Formula	System	Method	Remark	Result
adsorbed NF$_3$ on β-Ga$_2$O$_3$(010) after fluorination to 2.9 terminal plus 8.7 bridging F per nm²	adsorbed as the whole molecule, 0.73 per square nanometre	rev-vdW-DF2//r²SCAN+rVV10	not checked against measurements; the surface is metastable, as it has a lower form	adsorption energy (negative if bound) -0.31 eV
Ti(N(CH3)2)4 adsorbed on Si-terminated C54-TiSi2(111) precovered with 13.2 H per nm²	1.82 nm² cell	optB88-vdW//rev-vdW-DF2	the same calculation in rev-vdW-DF2 missed its lab check on clean surfaces; the surface itself rearranges; the layer rearranges into a lower form than its reference; the layer has a lower arrangement that the search missed; the search may have missed a lower arrangement of the layer; may include a further rebuilding of the surface	adsorption energy (negative if bound) -1.84 eV
adsorbed CH$_4$ on α-quartz SiO$_2$(0001) carrying 9.7 F per square nanometre	adsorbed as the whole molecule, 0.70 per square nanometre	ωB97M-V//r²SCAN+rVV10	not checked against measurements	adsorption energy (negative if bound) -0.13 eV
NH3 adsorbed on Al/Co-terminated CoAl(110) precovered with 6.6 Al(CH3) per nm²	0.91 nm² cell	optB88-vdW//rev-vdW-DF2	the same calculation in rev-vdW-DF2 missed its lab check on clean surfaces	adsorption energy (negative if bound) -0.41 eV; change in adsorption energy from the clean surface (positive if weaker) 0.51 eV
O$_3$ on the (111) surface of iridium precovered with 7.8 CO species per nm²	A = 1.03 nm²	RPBE//rev-vdW-DF2	the same calculation in rev-vdW-DF2 missed its lab check on clean surfaces; the layer rearranges into a higher form than its reference, and a lower one may exist; an adsorbed state may be short-lived; it may split as it lands	adsorption energy (negative if bound) -0.96 eV; change in adsorption energy from the clean surface (positive if weaker) 0.78 eV
CO2 adsorbed on bare monoclinic HfO2(001)	coverage 0.95 per nm², intact	r²SCAN+rVV10	the surface is metastable, as it has a lower form	adsorption energy (negative if bound) -2.30 eV
CO adsorbed on amorphous Si3N4 with 4.3 F and 4.3 NH per nm²	coverage 0.86 per nm², intact	HSE06-D3//r²SCAN+rVV10	not checked against measurements; one small patch, and a learned potential made the glass; the surface is metastable, as it has a lower form; at best metastable, as a reacted form is lower in r2SCAN+rVV10	adsorption energy (negative if bound) -0.29 eV
SiH3Cl adsorbed on Ru/Si-terminated CsCl-type RuSi(110) precovered with 7.2 Cl per nm²	0.97 nm² cell	RPBE//rev-vdW-DF2	the same calculation in rev-vdW-DF2 missed its lab check on clean surfaces; the layer rearranges into a higher form than its reference, and a lower one may exist	adsorption energy (negative if bound) 0.39 eV
EtOH adsorbed on GaN(0001), with three F for every four top Ga atoms	adsorbed as the whole molecule, 0.95 per square nanometre	ωB97M-V//r²SCAN+rVV10	not checked against measurements; the slab has an unscreened polarization field; a bond of the surface opens	adsorption energy (negative if bound) -2.05 eV
N2O adsorbed on Mo(110) precovered with 4.5 N(CH3)2 per nm²	1.12 nm² cell	RPBE//rev-vdW-DF2	the same calculation in rev-vdW-DF2 missed its lab check on clean surfaces; an adsorbed state may be short-lived; it may split as it lands	adsorption energy (negative if bound) -0.91 eV
SiHCl3 adsorbed on fluorinated rutile TiO2(110), with 5.2 terminal F and 5.2 bridging F per nm²	coverage 0.87 per nm², intact	rev-vdW-DF2//r²SCAN+rVV10	not checked against measurements; depends on the slab's thickness; the surface is metastable, as it has a lower form; at best metastable, as a reacted form is lower in r2SCAN+rVV10	adsorption energy (negative if bound) -0.29 eV
Nb(CH$_3$)$_3$Cl$_2$* on Si-terminated NbSi$_2$(10$\bar{1}$2) precovered by CH$_3$* at 6.5 nm⁻²	A = 1.53 nm²	optB88-vdW//rev-vdW-DF2	the same calculation in rev-vdW-DF2 missed its lab check on clean surfaces; the surface itself rearranges; may include a further rebuilding of the surface	adsorption energy (negative if bound) -0.73 eV
HCOOH adsorbed on Ru(0001) precovered with 2.0 CH2CHCHCH2 per nm²	1.02 nm² cell	RPBE//rev-vdW-DF2	the same calculation in rev-vdW-DF2 missed its lab check on clean surfaces	adsorption energy (negative if bound) -0.05 eV; change in adsorption energy from the clean surface (positive if weaker) 0.13 eV
Ru(EtCp)2 adsorbed on hydroxylated wurtzite ZnO(0001), with 5.6 bridging OH per nm²	coverage 0.92 per nm², intact	HSE06-D3//r²SCAN+rVV10	not checked against measurements; the slab has an unscreened polarization field	adsorption energy (negative if bound) -1.17 eV
freestanding MoSe$_2$ monolayer with adsorbed O$_3$	adsorbed as the whole molecule, 0.66 per square nanometre	RPBE-D3//r²SCAN+rVV10	not checked against measurements; the gap nearly closes, so it's sensitive to the cell and method	adsorption energy (negative if bound) -0.26 eV
SiMe4 adsorbed on bare bixbyite Y2O3(111)	coverage 0.52 per nm², intact	rev-vdW-DF2//r²SCAN+rVV10	not checked against measurements	adsorption energy (negative if bound) -0.64 eV
SiCl4 adsorbed on Ni/Si-terminated NiSi(111) precovered with 6.9 CO per nm²	1.16 nm² cell	r²SCAN+rVV10//rev-vdW-DF2	the same calculation in rev-vdW-DF2 missed its lab check on clean surfaces; the surface itself rearranges	adsorption energy (negative if bound) -0.56 eV; change in adsorption energy from the clean surface (positive if weaker) -0.12 eV
aniline adsorbed on hydroxylated monoclinic ZrO2(001), with 7.5 bridging OH per nm²	adsorbed as the whole molecule, 0.93 per square nanometre	RPBE-D3//r²SCAN+rVV10	not checked against measurements	adsorption energy (negative if bound) -1.04 eV
MeOH adsorbed on fluorinated α-Al2O3(0001), with 5.1 terminal F and 5.1 bridging F per nm²	coverage 0.73 per nm², intact	RPBE-D3//r²SCAN+rVV10	not checked against measurements; a bond of the surface opens	adsorption energy (negative if bound) -1.24 eV
NH$_2$ adsorbed on H-terminated diamond(111) (one H per surface C)	adsorbed as the whole molecule, 1.14 per square nanometre	HSE06-D3//r²SCAN+rVV10	not checked against measurements; at best metastable, as a reacted form is lower in r2SCAN+rVV10	adsorption energy (negative if bound) -0.15 eV
acetylacetone (enol) adsorbed on bare Si(111), with adatoms and rest atoms (2×2)	adsorbed as the whole molecule, 0.65 per square nanometre	r²SCAN+rVV10	this method missed its lab check; at best metastable, as a reacted form is lower in r2SCAN+rVV10	adsorption energy (negative if bound) -1.96 eV
atomic F adsorbed on Al/Ir-terminated IrAl(110) precovered with 11.7 F per nm²	1.02 nm² cell	rev-vdW-DF2	this method missed its lab check on clean surfaces; the surface itself rearranges; the layer rearranges into a lower form than its reference; an adsorbed state may be short-lived; the layer has a lower arrangement that the search missed; may include a further rebuilding of the surface	adsorption energy (negative if bound) -4.49 eV; change in adsorption energy from the clean surface (positive if weaker) 0.04 eV
atomic Cl adsorbed on Si-terminated Mo$_3$Si(110) precovered with 4.4 Cl per nm²	A = 1.35 nm²	r²SCAN+rVV10//rev-vdW-DF2	the same calculation in rev-vdW-DF2 missed its lab check on clean surfaces	adsorption energy (negative if bound) -3.44 eV; change in adsorption energy from the clean surface (positive if weaker) -0.09 eV
Hf(NMe2)4 adsorbed on fluorinated MgO(111), with 13.1 bridging F per nm²	adsorbed as the whole molecule, 1.09 per square nanometre	rev-vdW-DF2//r²SCAN+rVV10	not checked against measurements; a dense layer's value rather than a lone molecule's	adsorption energy (negative if bound) -0.51 eV
dicobalt hexacarbonyl tert-butylacetylene adsorbed on bare hexagonal La2O3(0001)	adsorbed as the whole molecule, 0.83 per square nanometre	rev-vdW-DF2//r²SCAN+rVV10	not checked against measurements	adsorption energy (negative if bound) -1.24 eV
RhH(PF$_3$)$_4$ on the (111) surface of rhodium precovered with 5.7 NH species per nm²	A = 1.57 nm²	RPBE//rev-vdW-DF2	the same calculation in rev-vdW-DF2 missed its lab check on clean surfaces; an adsorbed state may be short-lived	adsorption energy (negative if bound) 1.98 eV
SiMe4 adsorbed on Si0.5Ge0.5(100), with OH on each dimer's Si and H on its Ge, on alternate sides of the row	adsorbed as the whole molecule, 0.82 per square nanometre	ωB97M-V//r²SCAN+rVV10	not checked against measurements; one random arrangement of the alloy	adsorption energy (negative if bound) -0.46 eV
SF6 adsorbed on hydroxylated bixbyite In2O3(111), with 3.4 bridging OH per nm²	coverage 0.56 per nm², intact	RPBE-D3//r²SCAN+rVV10	not checked against measurements	adsorption energy (negative if bound) -0.25 eV
SiH$_2$Cl$_2$ on sphalerite-type ZnS(110) with one H$_2$S per top Zn, a third of which are split into SH and H	adsorbed as the whole molecule, 0.82 per square nanometre	RPBE-D3//r²SCAN+rVV10	not checked against measurements	adsorption energy (negative if bound) -0.38 eV
EtCpH adsorbed on Al-terminated NiAl(100)	EtCpH: 1-ethylcyclopentadiene	r²SCAN+rVV10//rev-vdW-DF2	the same calculation in rev-vdW-DF2 missed its lab check	adsorption energy (negative if bound) -2.81 eV; formation energy (against CH4(g) and H2(g)) 5.21 eV
HCN adsorbed on Al-terminated D023-ZrAl3(110)	-	RPBE//rev-vdW-DF2	the same calculation in rev-vdW-DF2 missed its lab check	adsorption energy (negative if bound) -1.12 eV; formation energy (against CH4(g), NH3(g) and H2(g)) 2.08 eV
CO adsorbed on a bare IrO$_2$(110) slab	adsorbed as the whole molecule, 0.83 per square nanometre	RPBE	the same calculation in r2SCAN+rVV10 missed its lab check; the thin slab distorts	adsorption energy (negative if bound) -1.98 eV